Calculated properties

When Y<sub>2</sub>Pt<sub>3</sub>AgSn<sub>4</sub> (P-4m2) is calculated with r2SCAN meta-GGA, the real part of the dielectric constant at a wavelength of 633 nm is 1.5 and the ε<sub>2</sub> at 633 nm is 16.
We ran r2SCAN meta-GGA on CrNiRuAl (F-43m) and found that its g(E<sub>F</sub>) is 0.46 per eV per atom.
When Sr<sub>2</sub>VO<sub>4</sub>Cl (Pbcm) is calculated with r2SCAN meta-GGA, the elastic shear modulus is 33.4 GPa, the Young's modulus E is 83.3 GPa, the Poisson's coefficient ν is 0.25, the ρ is 3.83 g cm⁻³, the inverse volume compressibility is 54.7 GPa and the universal anisotropy is 0.40.
We ran r2SCAN meta-GGA on Nb<sub>2</sub>MoFe (P4/mmm) and found that its E<sub>f</sub> is 0.0 eV per atom.
We ran r2SCAN meta-GGA on YHfCu<sub>6</sub> (Pmm2) and found that its 44 component of the elastic stiffness tensor in Voigt notation is 33.7 GPa, its 55 component of the elastic stiffness tensor in Voigt notation is 33.4 GPa and its 66 component of the elastic stiffness tensor in Voigt notation is 39.9 GPa.
When BaSn<sub>5</sub>Te<sub>7</sub> (Cmcm) is calculated with r²SCAN+rVV10, the orbital-resolved DOS at E<sub>F</sub> for Ba 5d (eV⁻¹ per Ba atom) is 0.21, the orbital-resolved DOS at E<sub>F</sub> for Sn 5s (eV⁻¹ per Sn atom) is 0.30, the orbital-resolved DOS at E<sub>F</sub> for Sn 5p (eV⁻¹ per Sn atom) is 0.12, the orbital-resolved DOS at E<sub>F</sub> for Te 5s (eV⁻¹ per Te atom) is 0.012 and the orbital-resolved DOS at E<sub>F</sub> for Te 5p (eV⁻¹ per Te atom) is 0.51.
When ErBi (Fm-3m) is calculated with HSE06 hybrid DFT (remark: 4f levels left out), the calculated bandgap is 0.0 eV.
We ran HSE06 hybrid DFT on HoYNBr<sub>3</sub> (C2/m) (remark: 4f levels left out) and found that its calculated bandgap is 2.8 eV.